Simulation summary

At the r²SCAN level, WTeO6 (R-3) shows a stiffness matrix element C11 of 200 GPa, a stiffness matrix element C12 of -60.6 GPa, a stiffness matrix element C13 of 65.4 GPa, a stiffness matrix element C33 of 285 GPa, a stiffness matrix element C44 of 152 GPa and a stiffness matrix element C14 of -68.1 GPa. At the r²SCAN level, ternary skutterudite Ge3Ir2S3 (R-3, rhombohedral) shows a stiffness matrix element C15 of 0.0 GPa. According to r²SCAN, La3Pd4Ge2Si2 (Immm) has a stiffness matrix element C44 of 35.9 GPa, a stiffness matrix element C55 of 36.8 GPa and a stiffness matrix element C66 of 31.3 GPa. According to r²SCAN, Zr6InC (zirconium indium carbide) (R-3, rhombohedral) has a stiffness matrix element C15 of -15.5 GPa. According to r²SCAN, CaLaNiCu intermetallic (Amm2, orthorhombic) has a stiffness matrix element C11 of 79.1 GPa, a stiffness matrix element C12 of 39.8 GPa, a stiffness matrix element C13 of 38.3 GPa, a stiffness matrix element C22 of 71.1 GPa, a stiffness matrix element C23 of 33.9 GPa and a stiffness matrix element C33 of 54.5 GPa. At the r²SCAN level, orthoenstatite-type magnesium metagermanate shows a stiffness matrix element C11 of 214 GPa, a stiffness matrix element C12 of 73.9 GPa, a stiffness matrix element C13 of 69.9 GPa, a stiffness matrix element C22 of 222 GPa, a stiffness matrix element C23 of 82.9 GPa and a stiffness matrix element C33 of 177 GPa. According to r²SCAN, Sr2AgO2F2 (I4/mmm) has a stiffness matrix element C11 of 207 GPa, a stiffness matrix element C12 of 89.5 GPa, a stiffness matrix element C13 of 35.9 GPa, a stiffness matrix element C33 of 127 GPa, a stiffness matrix element C44 of 27.6 GPa and a stiffness matrix element C66 of 59.7 GPa. At the r2SCAN+rVV10 level, Y5Bi3 intermetallic (Pnma, orthorhombic) shows a stiffness matrix element C44 of 32.9 GPa, a stiffness matrix element C55 of 36.2 GPa and a stiffness matrix element C66 of 27.9 GPa. At the r²SCAN level, Ir2AuZn3 (Cmmm) shows a stiffness matrix element C44 of 104 GPa, a stiffness matrix element C55 of 109 GPa and a stiffness matrix element C66 of 60.6 GPa. At the r²SCAN level, La3Cu4Au2 intermetallic (C2/m, monoclinic) shows a stiffness matrix element C11 of 98.3 GPa, a stiffness matrix element C12 of 74.8 GPa, a stiffness matrix element C13 of 60.1 GPa, a stiffness matrix element C22 of 119 GPa, a stiffness matrix element C23 of 73.4 GPa and a stiffness matrix element C33 of 98.5 GPa. At the r²SCAN level, nickel gallium sulfide (NiGa2S4) (C2, monoclinic) shows a stiffness matrix element C46 of -12.0 GPa. According to r²SCAN, NaBaPdH3 (sodium barium palladium hydride) (P6_3/mmc, hexagonal) has a stiffness matrix element C11 of 75.6 GPa, a stiffness matrix element C12 of 25.2 GPa, a stiffness matrix element C13 of 15.2 GPa, a stiffness matrix element C33 of 81.8 GPa and a stiffness matrix element C44 of 4.2 GPa. At the r2SCAN+U level, CaFe3Si2O8(OH) (P2_1/c, monoclinic) shows a stiffness matrix element C46 of 2.0 GPa. At the r²SCAN level, θ-copper dialuminide shows a stiffness matrix element C11 of 196 GPa, a stiffness matrix element C12 of 81.2 GPa, a stiffness matrix element C13 of 67.6 GPa, a stiffness matrix element C33 of 206 GPa, a stiffness matrix element C44 of 28.9 GPa and a stiffness matrix element C66 of 47.4 GPa. According to r2SCAN+rVV10, C14H14N4O6 (P-1, triclinic) has a stiffness matrix element C45 of 6.6 GPa, a stiffness matrix element C46 of 4.1 GPa and a stiffness matrix element C56 of 6.9 GPa. At the r²SCAN level, Tm3Ru2Ge3 (thulium ruthenium germanide) (Cmcm, orthorhombic) shows a stiffness matrix element C11 of 208 GPa, a stiffness matrix element C12 of 93.1 GPa, a stiffness matrix element C13 of 67.7 GPa, a stiffness matrix element C22 of 179 GPa, a stiffness matrix element C23 of 66.6 GPa and a stiffness matrix element C33 of 217 GPa. At the r²SCAN level, MoNiRh intermetallic (Imm2, orthorhombic) shows a stiffness matrix element C44 of 167 GPa, a stiffness matrix element C55 of 69.8 GPa and a stiffness matrix element C66 of 161 GPa. At the r²SCAN level, In7RhGeO8 (F-43m) shows a stiffness matrix element C11 of 234 GPa, a stiffness matrix element C12 of 76.2 GPa and a stiffness matrix element C44 of 38.6 GPa. According to r2SCAN+rVV10, Ca6RhPt intermetallic (Amm2, orthorhombic) has a stiffness matrix element C11 of 53.2 GPa, a stiffness matrix element C12 of 25.7 GPa, a stiffness matrix element C13 of 15.7 GPa, a stiffness matrix element C22 of 61.5 GPa, a stiffness matrix element C23 of 25.9 GPa and a stiffness matrix element C33 of 34.5 GPa. According to r²SCAN, La3Ru2Ag (P4/mmm) has a stiffness matrix element C11 of 127 GPa, a stiffness matrix element C12 of 40.7 GPa, a stiffness matrix element C13 of 51.5 GPa, a stiffness matrix element C33 of 110 GPa, a stiffness matrix element C44 of 11.9 GPa and a stiffness matrix element C66 of 6.9 GPa. According to r²SCAN, CaTi2O2(PO4)2 (Fdd2, orthorhombic) has a stiffness matrix element C11 of 167 GPa, a stiffness matrix element C12 of 64.9 GPa, a stiffness matrix element C13 of 96.4 GPa, a stiffness matrix element C22 of 198 GPa, a stiffness matrix element C23 of 86.8 GPa and a stiffness matrix element C33 of 253 GPa. According to r2SCAN+rVV10, C6H16Br6N4O4Re (P-1, triclinic) has a stiffness matrix element C11 of 38.1 GPa, a stiffness matrix element C12 of 12.9 GPa, a stiffness matrix element C13 of 12.0 GPa, a stiffness matrix element C22 of 35.1 GPa, a stiffness matrix element C23 of 10.2 GPa and a stiffness matrix element C33 of 21.0 GPa. At the r²SCAN level, Y2Ni3PdGe4 (yttrium nickel palladium germanide) (P-4m2, tetragonal) shows a stiffness matrix element C11 of 209 GPa, a stiffness matrix element C12 of 67.8 GPa, a stiffness matrix element C13 of 110 GPa, a stiffness matrix element C33 of 202 GPa, a stiffness matrix element C44 of 66.3 GPa and a stiffness matrix element C66 of 36.1 GPa. According to r2SCAN+U, Mn2SnF8 (manganese tin fluoride) (C2/m, monoclinic) has a stiffness matrix element C46 of 0.6 GPa.